First-principles data

## SiC (P63), start: r²SCAN, carriers: holes
G0W0@r2SCAN results
G₀W₀ quasiparticle hole mass in the direction of smallest mass: 0.31 mₑ
G₀W₀ quasiparticle hole mass in the direction of largest mass: 1.41 mₑ
assured m*_DOS,h (G₀W₀): 0.80 mₑ
hole Fermi-surface complexity factor from one-shot GW: 1.4
assured hole complexity factor (G0W0): 1.4